DFT results

Compound; Symmetry; System; Functional; Computed band gap [eV]
Ba2SrS3; P-3m1; -; DFT-HSE06; 3.17
Mg2C3; Pnnm; -; DFT-HSE06; 2.46
TiHfAu; P-3m1, no. 164; constrained to the TiNbAu lattice; DFT (LDA); 0.00
SrLuZn2Ga2; P-3m1, no. 164; -; HISS; 0.00
TiMo3S6Te2; P3m1, no. 156; under biaxial strain of +1.5% in the (0001) plane; r²SCAN+D3(BJ); 0.00
Pb6SiO8; F-43m, no. 216; constrained to the Sn6SiO8 lattice; DFT-r2SCAN; 2.28
Ba2MgIn3; Cm, no. 8; -; optB88-vdW; 0.00
CdMg2S3; Cc, no. 9; -; DFT-HSE06; 3.59